Calculated properties

| crystal | case | theory | remark | result |
|---|---|---|---|---|
| gaseous ZrCl | name: zirconium monochloride | PBE0-D3(BJ)//ωB97X-D3(BJ) | not checked against measurements | vertical electron detachment energy of the anion 1.00 eV |
| AcBbA BcCaB-stacked bilayer In2S3 (α-In2Se3 structure) with the tetrahedral sides facing each other | stacking listed bottom to top, anions in uppercase, under an out-of-plane electric field D/ε0, positive pointing up, fixed atomic positions, step = top minus bottom vacuum potential, excluding the drop of the applied field itself | rev-vdW-DF2 | not checked against measurements | electrostatic potential step at D/ε0 = -2 V/nm -3156.3 mV; electrostatic potential step at D/ε0 = -1 V/nm -1572.5 mV; electrostatic potential step at D/ε0 = -0.4 V/nm -622.6 mV; electrostatic potential step at D/ε0 = 0 V/nm 10.6 mV; electrostatic potential step at D/ε0 = 0.4 V/nm 643.9 mV; electrostatic potential step at D/ε0 = 1 V/nm 1593.6 mV |